Computed values

With GAM, we obtain for the (100) surface plane of TlCuBiCl$_{6}$ (space group C2, #5) (13.8 Å film) a conduction band minimum below the vacuum level of 6.3 eV. With DFT-HSE06, we obtain for a neutral Cr-on-Sb antisite in CrSb3S8 (space group R-3m) (24-atom cell) a N(E) within ~0.4 eV of E$_{F}$ of 0.146 states/eV per atom, a degree of spin polarisation around E$_{F}$ of -29.89 %, a total magnetization of the cell of 7.563 Bohr magnetons and a largest single-site spin moment (m$_{max}$) of 2.976 Bohr magnetons. Calculations on double perovskite Ba$_{2}$DySbO$_{6}$ with r2SCAN+SOC yield a net spin moment of 0.5 Bohr magnetons per atom. Calculations on Ti$_{8}$Si$_{2}$C$_{3}$N (space group Cm, #8) with DFT-r2SCAN yield a mean bond length at the N site for 6-fold coordination of 2.128 Å and a mean bond length at the C site for 6-fold coordination of 2.142 Å.